First-principles data

At the DFT-PBE level, a (001) surface slab of indium (around 13 angstroms thick, outermost indium swapped out for tungsten) shows a calculated E_g of 0.00 eV. According to EAM (force field), PdAu₃ [C2/m] has a cell volume per atom of 16.4 A^3/atom. At the DFT-PBE level, a neutral C-on-Ge antisite in GeC [P-6m2] (36-atom cell, Ge-rich) (remark: doubtful: it includes the strain energy of another functional's geometry) shows a formation energy E_f of 0.63 eV. According to DFT-r2SCAN, the (11-20) surface of Cd3Hg2S3Se2 [R3m] (4.3 Å film) has an ionisation energy of 5.87 eV.